[DFT-r2SCAN] CuNiCo5 (R3m), (11-20) surface, 4.9 Å film: computed band gap Eg = 0.0 eV
[RS-DDH] In3Ga2P5 (I-4m2): computed band gap Eg = 1.5 eV
[DFT-HSE06] La4YIn5 (P4/mmm), (110) surface, 8.1 Å film: computed band gap Eg = 0.0 eV
[DFT-HSE06] Sr2GaSbP (P21/m), (100) surface, 7.0 Å film: computed band gap Eg = 0.0 eV
[DFT-HSE06] SnTiSrBaO6 (F-43m): computed band gap Eg = 4.7 eV
[HISS] SnPdSe4 (C2/m), two-dimensional structure, 2 layers: computed band gap Eg = 1.2 eV
[HISS] AuAgFr2Cl6 (I4/mmm), (100) surface, 3.6 Å film: computed band gap Eg = 3.2 eV
[DFT-r2SCAN] SrAg2S2 (P-3m1), (0001) surface, 6.9 Å film: computed band gap Eg = 1.4 eV
[SCAN] 2H-Ag: computed band gap Eg = 0.0 eV [measured: Ag (phase not stated): band gap 0 eV (a metal, no gap)]
[PBEsol+DMFT] PdF5 (C2/c): computed band gap Eg = 0.3 eV
[DFT (LDA)] CoHf2N2 (I4/mmm), (001) surface, 11.6 Å film: computed band gap Eg = 0.0 eV
[DFT (LDA)] In5Ag4 (C2/m), (100) surface, 15.0 Å film: computed band gap Eg = 0.0 eV
[HISS] MgPb2SSe2 (Imm2), (010) surface, 5.9 Å film: computed band gap Eg = 1.9 eV
[DFT-HSE06] Y2CuAl3 (P3m1), (11-20) surface, 4.4 Å film: computed band gap Eg = 0.0 eV
[HISS+SOC] Cd2MgSSe2 (P3m1), (11-20) surface, 9.7 Å film: computed band gap Eg = 1.1 eV
[DFT-PBEsol] SnHf2 (I4/mcm): computed band gap Eg = 0.0 eV